Computed values

the Ba4TcO6 (11-20) surface [No. 167] (slab: large) was studied in the study of adsorption in HSE06+D4 (starting from r²SCAN's structures), where its H adsorption energy (HSE06+D4) equals 0.04 eV.
Within the study of adsorption in HSE06+D4 (starting from r²SCAN's structures), the (0001) surface of LiZrTiTaC2S2 [P63mc] is found to have a H adsorption energy (HSE06+D4) of 0.34 eV.
Within the study of adsorption in HSE06+D4 (starting from r²SCAN's structures), the Sc4GeP3 (100) surface [No. 221] is found to have a H adsorption energy (HSE06+D4) of -0.59 eV.
Within the study of adsorption in HSE06+D4 (starting from r²SCAN's structures), the Hf2TaMoC4 (01-18) surface [No. 166] is found to have a H adsorption energy (HSE06+D4) of -0.37 eV, a N adsorption energy (HSE06+D4) of -0.52 eV and an E_ads(H) − E_ads(N) (HSE06+D4) of 0.15 eV.
the Pd4Sb (001) surface [No. 12] was studied in the study of adsorption in HSE06+D4 (starting from r²SCAN's structures), where its H adsorption energy (HSE06+D4) equals -0.76 eV, its S adsorption energy (HSE06+D4) equals -0.75 eV and its E_ads(H) − E_ads(S) (HSE06+D4) equals 0.00 eV.
Within the study of adsorption in HSE06+D4 (starting from r²SCAN's structures), the Mo4PdAuN2 (001) surface [No. 10] is found to have a H adsorption energy (HSE06+D4) of -0.37 eV.
The (001) surface of Ni2Pt4Si3 [I4/mmm] was studied in the study of adsorption in HSE06+D4 (starting from r²SCAN's structures), where its H adsorption energy (HSE06+D4) equals -0.45 eV, its S adsorption energy (HSE06+D4) equals -0.64 eV and its E_ads(H) − E_ads(S) (HSE06+D4) equals 0.19 eV.
Within the study of adsorption in HSE06+D4 (starting from r²SCAN's structures), the IrCu (001) surface [No. 12] is found to have a H adsorption energy (HSE06+D4) of -0.38 eV, a HSE06-D4 adsorption energy of CO of -0.94 eV and a difference in adsorption energies (H minus CO) at the HSE06-D4 level of 0.56 eV.
the LiCa3RuO6 (11-20) surface [No. 167] was studied in the study of adsorption in HSE06+D4 (starting from r²SCAN's structures), where its H adsorption energy (HSE06+D4) equals -1.24 eV.
the Cs3VSe4 (001) surface [No. 62] (slab: large) was studied in the study of adsorption in HSE06+D4 (starting from r²SCAN+rVV10's structures), where its H adsorption energy (HSE06+D4) equals 0.00 eV.
the Ni3In2Sb (0001) surface [No. 191] was studied in the study of adsorption in HSE06+D4 (starting from r²SCAN's structures), where its H adsorption energy (HSE06+D4) equals -0.71 eV, its S adsorption energy (HSE06+D4) equals -1.37 eV and its E_ads(H) − E_ads(S) (HSE06+D4) equals 0.66 eV.
Within the study of adsorption in HSE06+D4 (starting from r²SCAN's structures), the (001) surface of Pd8Zr33N30 [P-1] is found to have a H adsorption energy (HSE06+D4) of -0.39 eV, a HSE06-D4 adsorption energy of OH of 1.05 eV and a difference in adsorption energies (H minus OH) at the HSE06-D4 level of -1.44 eV.
Within the study of adsorption in HSE06+D4 (starting from r²SCAN+rVV10's structures), the (010) surface of MoGaAl [Cmcm] is found to have a H adsorption energy (HSE06+D4) of -0.39 eV.
The (102) surface of MgIn2SiP4 [I-42m] (slab: large) was studied in the study of adsorption in HSE06+D4 (starting from r²SCAN+rVV10's structures), where its H adsorption energy (HSE06+D4) equals -0.07 eV.
The (001) surface of Rb3VSe3S [Pnma] (slab: large) was studied in the study of adsorption in HSE06+D4 (starting from r²SCAN+rVV10's structures), where its H adsorption energy (HSE06+D4) equals -0.16 eV.
Within the study of adsorption in HSE06+D4 (starting from r²SCAN's structures), the PdCu47Ge6 (001) surface [No. 1] (remark: on one of two sides that nearly tie) is found to have a H adsorption energy (HSE06+D4) of -0.41 eV and a difference in adsorption energies (H minus CO) at the HSE06-D4 level of 0.70 eV.
The (100) surface of Ti3TaC4 [Pm-3m] was studied in the study of adsorption in HSE06+D4 (starting from r²SCAN's structures), where its H adsorption energy (HSE06+D4) equals -0.39 eV.
the Hf3TaC4 (100) surface [No. 221] was studied in the study of adsorption in HSE06+D4 (starting from r²SCAN's structures), where its H adsorption energy (HSE06+D4) equals -0.40 eV.
The (010) surface of NiGe [Cmcm] was studied in the study of adsorption in HSE06+D4 (starting from r²SCAN's structures), where its H adsorption energy (HSE06+D4) equals 0.26 eV, its S adsorption energy (HSE06+D4) equals -0.92 eV and its E_ads(H) − E_ads(S) (HSE06+D4) equals 1.18 eV.
The (001) surface of Ni3Sn8 [P4/mmm] was studied in the study of adsorption in HSE06+D4 (starting from r²SCAN's structures), where its H adsorption energy (HSE06+D4) equals 0.39 eV.
The (001) surface of Ni10Ir5OsTe32 [C2/m] was studied in the study of adsorption in HSE06+D4 (starting from r²SCAN's structures), where its H adsorption energy (HSE06+D4) equals -0.45 eV, its S adsorption energy (HSE06+D4) equals 0.18 eV and its E_ads(H) − E_ads(S) (HSE06+D4) equals -0.63 eV.
the YAu3Zn2 (010) surface [No. 65] was studied in the study of adsorption in HSE06+D4 (starting from r²SCAN's structures), where its H adsorption energy (HSE06+D4) equals -0.29 eV, its HSE06-D4 adsorption energy of CO equals -0.49 eV and its difference in adsorption energies (H minus CO) at the HSE06-D4 level equals 0.20 eV.
the Pt4B3 (10-1) surface [No. 15] was studied in the study of adsorption in HSE06+D4 (starting from r²SCAN's structures), where its H adsorption energy (HSE06+D4) equals -0.97 eV.
the Rb4CrSe4 (110) surface [No. 137] (slab: large) was studied in the study of adsorption in HSE06+D4 (starting from r²SCAN+rVV10's structures), where its H adsorption energy (HSE06+D4) equals 0.00 eV.
the Cu4GeSiS6 (010) surface [No. 7] (slab: large) was studied in the study of adsorption in HSE06+D4 (starting from r²SCAN's structures) (remark: at this coverage), where its H adsorption energy (HSE06+D4) equals 0.34 eV.
Within the study of adsorption in HSE06+D4 (starting from r²SCAN's structures), the (110) surface of BeTe [F-43m] (slab: large) (remark: at this coverage) is found to have a H adsorption energy (HSE06+D4) of 1.47 eV.
the Zr4GaSi7 (101) surface [No. 44] was studied in the study of adsorption in HSE06+D4 (starting from r²SCAN's structures) (remark: on one of two sides that nearly tie), where its H adsorption energy (HSE06+D4) equals -0.82 eV and its E_ads(H) − E_ads(N) (HSE06+D4) equals 0.47 eV.
The (001) surface of CuAg5 [P4/nmm] was studied in the study of adsorption in HSE06+D4 (starting from r²SCAN's structures) (remark: on one of two sides that nearly tie), where its H adsorption energy (HSE06+D4) equals 0.09 eV, its HSE06-D4 adsorption energy of CO equals -0.32 eV and its difference in adsorption energies (H minus CO) at the HSE06-D4 level equals 0.41 eV.
Within the study of adsorption in HSE06+D4 (starting from r²SCAN's structures), the Zr3TaC4 (31-1) surface [No. 12] is found to have a H adsorption energy (HSE06+D4) of -0.43 eV.
Within the study of adsorption in HSE06+D4 (starting from r²SCAN's structures), the ZrHgCd (001) surface [No. 62] is found to have a H adsorption energy (HSE06+D4) of -0.01 eV, a HSE06-D4 adsorption energy of OH of 0.00 eV and a difference in adsorption energies (H minus OH) at the HSE06-D4 level of -0.01 eV.
Within the study of adsorption in HSE06+D4 (starting from r²SCAN's structures), the Ta8W7Au6 (001) surface [No. 12] is found to have a H adsorption energy (HSE06+D4) of -0.07 eV.
Within the study of adsorption in HSE06+D4 (starting from r²SCAN+rVV10's structures), the Ba4P2S (100) surface [No. 122] (remark: at this coverage) is found to have a H adsorption energy (HSE06+D4) of 0.22 eV.